Calculated properties

formula; space group; functional; shear modulus μ [GPa]; E [GPa]; ν; mass density [g/cm^3]; incompressibility K [GPa]; AU; experiment
D022 NbAl3; I4/mmm; r2SCAN; 115; 269; 0.17; 4.58; 136; 0.19; NbAl3 (DO22, I4/mmm): density 4.5 g/cm³ (approximate)
NiSnSe (nickel tin selenide); Pca2_1; r2SCAN; 56.9; 143; 0.26; 7.65; 99.2; 0.35; -
Ca2Au3InGa4; P-4m2; r2SCAN; 24.1; 65.5; 0.36; 8.52; 77.6; 0.19; -
Ru3Se8 (ruthenium selenide); R-3; r2SCAN; 64.6; 155; 0.20; 7.13; 86.7; 0.59; -